Cd5S2SeTe2 (No. 8), neutral Te monovacancy (site 1 of 2), relative to the pure elements, supercell of 30 atoms / DFT (LDA) / energy of formation: 2.1 eV
CaMg4O5 (R-3m), neutral Ca vacancy, 40-atom cell, from the pure elements / DFT-PBEsol / energy of formation: 7.7 eV
HfTiN (No. 31), neutral antisite Hf on the Ti sublattice, relative to the pure elements, supercell of 24 atoms / MACE-MPA-0 (machine-learned potential) / energy of formation: 0.1 eV
Ca3Zr3Sn2C2 (No. 115), neutral antisite Sn on the Zr sublattice (site 2 of 2), relative to the pure elements, supercell of 30 atoms / PET-OMat-S (machine-learned potential) / energy of formation: 1.8 eV